Calculated properties

| formula | symmetry | case | method | remark | result |
|---|---|---|---|---|---|
| diffusion of the pair of substitutional Mg and a vacancy on Si sites along the (114)[1-10] symmetric tilt grain boundary in C11b MoSi2 | - | - | RPBE | not checked against measurements | migration barrier Em, [1-10] direction 2.45 eV; migration barrier Em, [22-1] direction 4.61 eV; lowest-direction migration energy relative to bulk 1.67 eV |
| amorphous 4:2:3 indium-gallium-zinc oxide | - | O atom (bonded to 2 In and 2 Zn; 3.68 Å from the defect) at an O vacancy (charge +2; the missing O was bonded to 1 In, 1 Ga and 1 Zn; nearest metals In at 2.3 Å, Zn at 2.7 Å, Zn at 2.7 Å, Ga at 3.2 Å and Ga at 3.4 Å) | LAK on r2SCAN geometries | such values missed their lab check; a learned potential made the glass; includes a lasting rearrangement of the glass; the sign means little, as η is near 1 | ¹⁷O C_Q 1.54 MHz |
| NH2NH adsorbed on the Ir(111) surface precovered with 7.8 × 10^14 Cl atoms/cm² | - | supercell area of 1.03 nm² | rev-vdW-DF2 | the search may have missed a lower arrangement of the layer | total net Bader charge summed over the adsorbate atoms 0.00 e; adsorption-induced work function change -0.28 eV; highest harmonic wavenumber of the adsorbate 3090 cm⁻¹ |
| amorphous 3:1:2 indium-gallium-zinc oxide | - | metal atom (of those within 4 Å) whose 1s level changes most at an O vacancy (charge +2) | HSE06 ΔSCF on r2SCAN geometries | not checked against measurements; a learned potential made the glass; some sites include a lasting rearrangement of the glass | 1σ spread of the Zn 2p core-level binding-energy shift over 12 sites where that atom is Zn 0.30 eV |
| threefold-coordinated Ge atom bonded to three Si atoms near the interface of strain-relaxed Si0.75Ge0.25(001) with SiO2 | - | 0.5 Å into the Si0.75Ge0.25 from interface 2, total charge 0, reaction: Ge• + NH3 → Ge-NH2 + H | DFT-r2SCAN | one path at one site in one model; the bonds that change differ from those named; the released atom ends up bonded, not free; the products have a lower arrangement; not checked against measurements | energy of the reaction-path end point relative to the neutral dangling bond and NH3 at infinite separation 1.19 eV |
| wurtzite zinc oxide | - | As_O, spin-polarized, total moment 0 μB at charge state +5 and 1 μB at charge state +4, not the lowest-energy structure but a metastable one at charge state +5 | HISS | it has rearranged away from the named sites; one charge is never the lowest (negative U); the same atoms are lower as another defect; an unsure charge correction; one vibration describes it poorly; such values missed their lab check | mean number of phonons emitted (Huang–Rhys factor) on relaxing in charge state +5 from the charge +4 geometry 63; ħω_eff, charge state q = +5, along the +5/+4 configuration coordinate 39 meV; ħω_eff, charge state q = +4, along the +5/+4 configuration coordinate 18 meV |
| amorphous 1:3:6 indium-gallium-zinc oxide | - | Ga atom (bonded to 4 O; 2.39 Å from the defect) at an O vacancy holding two H (charge +2; as one H on metal and a hydroxyl; the missing O was bonded to 4 Zn; nearest metals Zn at 1.8 Å, Zn at 2.1 Å, Zn at 2.7 Å, Zn at 2.9 Å and Ga at 3.5 Å) | DFT-r2SCAN | not checked against measurements; a learned potential made the glass; without the cell's charged background, about 0.2 eV higher per unit of positive charge; with the core hole its sign may differ | initial-state Ga 1s binding energy relative to the average for gallium in the defect-free film 0.71 eV; initial-state contribution to the Ga 1s binding energy shift, referenced to the same atom with no defect present 0.93 eV |
| elementary step CH3CH2OH* → CH3CH2O* + H* on the Ru(0001) surface precovered by 1.9 chd nm⁻² | - | 1.59 nm² cell, chd: 1,3-cyclohexadiene | rev-vdW-DF2 | - | d(O–H) at the transition state for the bond being cleaved 1.40 Å; ν_imag of the transition state (magnitude, slab frozen) 1193 cm⁻¹; net adsorbate charge at the transition state from Bader analysis -0.39 e; ΔZPE‡ (forward) -0.22 eV |
| interstitial Cu at the (10-11) twin boundary in WC-type TaN | - | one solute atom per 0.90 nm² | RPBE | not checked against measurements | lowest segregation energy relative to an interstitial site in bulk TaN (negative = favored) -2.75 eV |
| clean (110) surface of InSb | - | neutral N atom on Sb's site, 1.80 nm² supercell | r2SCAN+rVV10 | - | net Bader charge on the N atom in the outermost atomic layer -1.43 e; net atomic charge of N from Bader analysis, second layer -1.44 e; net Bader charge on the N atom in the third atomic layer -1.42 e; net Bader charge of the nitrogen atom in the fourth atomic layer -1.42 e; Bader charge of the N atom in the sixth atomic layer -1.42 e |
| S on Si's site with added H near the SiO2/Si(001) interface, model 3 | - | 3.7 Å on the silicon side of interface no. 1 | DFT-HSE06 | one site in one model | net spin moment, q = +1 0.00 Bohr magnetons |
| freestanding ZrO2 membrane with (001) faces and 6 cation layers, derived from the monoclinic P21/c polymorph | - | 2×1 in-plane supercell, bare slab, 1 La replacing Zr plus 1 F replacing O in a 54 Å² cell, dopants one cation layer below the surface | r2SCAN+rVV10 | not checked against measurements | distance between the closest pair of La and F atoms 2.34 Å; change in bond vectors far from the dopant atoms (mean) 0.03 Å |
| single interstitial Mg atom in a-Si4O5N2 | - | charge state +1, EF at midgap, averaged over the lowest-energy site of each cell | PBEsol on r2SCAN geometries | not checked against measurements; a learned potential made the glass | solution energy with bulk magnesium as the reference state 0.36 eV; formation energy with μ_Mg set to the energy of an isolated Mg atom -1.36 eV |
| amorphous Ga-Zn-O with Ga:Zn = 5:1 | - | Zn atom (neighbours O at 1.99, 2.01, 2.04, 2.06 and 2.36 Å; nearest metal Ga at 2.97 Å; 3.09 Å from the defect) at interstitial H (charge +1; as a hydroxyl; nearest metals Ga at 2.4 Å, Ga at 2.4 Å, Ga at 2.5 Å, Ga at 2.9 Å and Zn at 3.1 Å) | LAK on r2SCAN geometries | such values missed their lab check; a learned potential made the glass | ⁶⁷Zn NQCC (C_Q) 12.3 MHz; ηQ 0.22 |
| amorphous SiO2 with an amorphous Al2O3 overlayer | - | O vacancy with added H (charge +3; 0.6 Å into the amorphous Al2O3 from the interface; nearest its centre are H at 0.0 Å, O at 1.0 Å and O at 1.4 Å) in a stack | PBEsol on HSE06 geometries | atoms' shifts narrowly missed their lab check; one small model of the interface; includes a wider rearrangement of the stack; atoms move off their sites; the passivant doesn't stay bonded at the defect | initial-state shift in the 1s binding energy of one oxygen atom caused by the defect centered 1.0 Å away 3.92 eV; initial-state shift in the 1s binding energy of one oxygen atom caused by the defect centered 1.4 Å away 2.06 eV; initial-state shift in the 2p binding energy of one aluminum atom caused by the defect centered 2.2 Å away 2.68 eV; initial-state shift in the 2p binding energy of one aluminum atom caused by the defect centered 2.3 Å away 1.94 eV; initial-state shift in the 2p binding energy of one aluminum atom caused by the defect centered 2.5 Å away 1.34 eV; initial-state shift in the 2p binding energy of one silicon atom caused by the defect centered 2.5 Å away 2.07 eV |
| the gas-phase silylation IrCl(CO)3 + SiH2Cl2 → Ir(SiHCl2)(CO)3 + HCl | - | - | ωB97X-D3(BJ) | - | TS entropy at 298 K and 1 bar relative to separated reactants (singlet pathway, step 2 of 2) -166.4 J/(mol K); ZPE(TS) − ΣZPE(separated reactants) for step 2 of 2 on the singlet path -7.1 kJ mol⁻¹ |
| Si3H8(ads) → SiH3SiHSiH3(ads) + H(ads) on TiSi2(111) (C54 phase, Si termination, Br precoverage 8.8 nm⁻²) | - | supercell area of 1.36 nm² | optB88-vdW//rev-vdW-DF2 | the same calculation in rev-vdW-DF2 missed its lab check on clean surfaces' barriers; the layer has a lower arrangement that the search missed; the surface itself rearranges; counts from the reactant's rearranged layer; the top may be too high, as its layer is in a higher form than the reactant's; the search may have missed a lower arrangement of the layer; may include a further rebuilding of the surface; the layer is metastable; it binds differently on the clean surface; the clean surface's value is doubtful | transition-state destabilization relative to the clean surface, both energies referenced to the gas (positive = less stable) 2.40 eV |
| zinc-blende gallium phosphide | #216 | Si_Ga–Si_Ga, charge +1, C2v symmetry, local vibrational mode: the 3rd highest of 6, shared by the defect's Si and Si | RPBE at r2SCAN's lattice | - | harmonic frequency calculated in the 64-atom host supercell with one k-point 451 cm⁻¹ |
| bare Cu(100) substrate | - | ordered monolayer of the carboxylic acid C12H22O2 (R-COOH → RCOO* + ½ H2, R = undec-10-enyl), coverage 5.26 molecules nm⁻², 2 per surface cell | rev-vdW-DF2 | this kind of calculation missed its lab check | SAM thickness (uncoated surface's top atom to molecules' top atom, H atoms excluded) 14.4 Å |
| Ga2O3 in the amorphous phase | - | Ga atom (bonded to 4 O at 1.77 to 1.95 Å), no defects, quench #7 | HSE06 on r2SCAN geometries | such values missed their lab check; a learned potential made the glass; the sign means little, as η is near 1 | ⁷¹Ga quadrupole coupling C_Q (eQV_zz/h) -24.6 MHz |
| wurtzite beryllium oxide | #186 | F_O, spin-polarized, total moment 1 μB at charge state -2 and 0 μB at charge state -3, not the lowest-energy structure but a metastable one at charge state -2 | DD-r2SCAN | it has rearranged away from the named sites; one charge is never the lowest (negative U); one vibration describes it poorly; such barriers missed their lab check, and real ones can be far lower | classical activation energy for electron capture at charge -2, from the CC diagram 0.00 eV; Eb (Marcus), electron capture, q = -2 0.00 eV |
| alpha-alumina | #167 | Tc_Al, charge -1, spin 1/2, about C3 symmetry, nucleus: Tc with 6 O at 2.07 to 2.10 Å, part of the defect and with the most spin | r2SCAN on HSE06 geometries | - | ∫(ρ↑ − ρ↓) dV over the atom's Voronoi cell 0.816 electrons |
| niobium trialuminide | #139 | Na diffusion by exchange with a vacancy, substitutional on the Al site, paired with V_Al | PBEsol on r2SCAN geometries | the same calculation in r2SCAN missed its lab check; an upper bound | activation energy for diffusion with a frozen-in vacancy concentration 1.30 eV |
| a shorted capacitor of polar (Pca21) Hf0.5Zr0.5O2 (111) between Rh(111) electrodes | - | 6 cation planes thick, ordered alloy, fcc Rh strained to fit the film, abrupt single-domain model, polarization counted from cubic fluorite, with 1 O added for each outermost cation at its top interface, polarized toward the top interface, at the interface that the polarization points away from | r2SCAN+rVV10 | not checked against measurements | Zr(film)–Rh(electrode) contacts per unit interface area 15.5 per nm²; minimum distance between Zr in the film and Rh in the electrode 2.96 Å; mean contact distance d(Zr_film–Rh_electrode) 3.41 Å |